Simulation summary

Compound; Space group; System; Functional; Remark; Result
cubic AlCo; No. 221; fully relaxed (123)[-1-11] shear deformation; r2SCAN meta-GGA; -; ρv² of the slowest elastic wave under 21% shear strain 20.6 GPa
cubic Ru; No. 225; under [211] uniaxial tensile stress; r2SCAN meta-GGA; past the first instability in r2SCAN; "ρv² of the slowest elastic wave at 7.5% elongation 101.4 GPa; ρv² of the slowest elastic wave at 10% elongation 89.9 GPa; ρv² of the slowest elastic wave at 17.5% elongation 22.1 GPa"
tetragonal Si3W5; No. 140; W5Si3-type, (110)[001] shear, other stress components relaxed; r2SCAN meta-GGA; -; ρv² of the slowest elastic wave under 24.5% shear strain 20.0 GPa
RuSi; Pm-3m; in compression along [111], other stresses relaxed; r2SCAN meta-GGA; past the first instability in r2SCAN; "ρv² of the softest acoustic phonon as q → 0 (compressive strain ε = 12%) 85.2 GPa; ρv² of the softest acoustic phonon as q → 0 (compressive strain ε = 20%) -26.4 GPa; ρv² of the softest acoustic phonon as q → 0 (compressive strain ε = 30%) -365.9 GPa"
cubic Al2MgO4; No. 227; spinel structure, tensile strain along [100], other stress components free to relax; r2SCAN meta-GGA; past the first instability in r2SCAN; "ρv² of the slowest elastic wave at 17.5% elongation 20.9 GPa; ρv² of the slowest elastic wave at 20% elongation 15.8 GPa"
cubic Al3Sc; No. 221; L1₂ structure, superimposed hydrostatic tension of 2 GPa, (111)[11-2] shear, other stresses relaxed, stress and strain relative to the dilated cell; r2SCAN meta-GGA; -; ρv² of the slowest elastic wave under 17.5% shear strain 11.4 GPa
hexagonal Si2Ta; No. 180; C40 structure, uniaxial tension along [10-10], all other stress components relaxed; r2SCAN meta-GGA; -; ρv² of the slowest elastic wave at 12.5% elongation 47.5 GPa
orthorhombic Si2Ti; No. 63; C49 (a < c < b), tension along [001] with the remaining stresses relaxed; r2SCAN meta-GGA; -; "ρv² of the slowest elastic wave at 10% elongation 51.7 GPa; ρv² of the slowest elastic wave at 12.5% elongation 34.3 GPa"
orthorhombic P; No. 64; black phosphorus structure, a < c < b, uniaxial tension along [100], other stresses relaxed; r2SCAN+rVV10; past the first instability in r2SCAN+rVV10; ρv² of the slowest elastic wave at 22.5% elongation 10.6 GPa
ZrN; Fm-3m; under a constant hydrostatic tension of 2 GPa, in tension along [111], other stresses relaxed, stress and strain counted from the hydrostatic state; r2SCAN meta-GGA; -; "ρv² of the slowest elastic wave at 15% elongation 57.6 GPa; ρv² of the slowest elastic wave at 17.5% elongation 33.8 GPa"
hexagonal MoSi2; No. 180; C40 phase, pure shear stress on the (0001) plane in the [-12-10] direction; r2SCAN meta-GGA; treated as a metal, though r2SCAN gives it a small gap; ρv² of the slowest elastic wave under 19.8% shear strain 58.0 GPa
VC; Fm-3m; in tension along [111], other stresses relaxed; r2SCAN meta-GGA; run without spin, though a magnetic state lies lower at the highest stress; "ρv² of the slowest elastic wave at 5% elongation 179.7 GPa; ρv² of the slowest elastic wave at 7.5% elongation 155.1 GPa"
cubic CdTe; No. 216; (111) equi-biaxial tensile straining with free Poisson relaxation perpendicular to the plane; r2SCAN meta-GGA; past the first instability in r2SCAN; stiffness of the softest long-wavelength acoustic mode at 16% biaxial strain -6.6 GPa
ZrO2; P21/c; baddeleyite structure, axes a < b < c, β = 99°, in tension along [100], other stresses relaxed; r2SCAN meta-GGA; -; ρv² of the slowest elastic wave at 11.9% elongation 29.1 GPa
cubic Al2Au; No. 225; fluorite phase, (111)[11-2] shear deformation with the remaining strain components free to relax; r2SCAN meta-GGA; -; "ρv² of the slowest elastic wave under 14% shear strain 15.2 GPa; ρv² of the slowest elastic wave under 17.5% shear strain 12.4 GPa"
SiO2; P41212; α-cristobalite structure, in tension along [110], other stresses relaxed; r2SCAN meta-GGA; "the structure may change to another form before the highest stress; past the first instability in r2SCAN"; "ρv² of the slowest elastic wave at 15.6% elongation 21.5 GPa; ρv² of the slowest elastic wave at 27.5% elongation 13.6 GPa; ρv² of the slowest elastic wave at 52.5% elongation 4.2 GPa"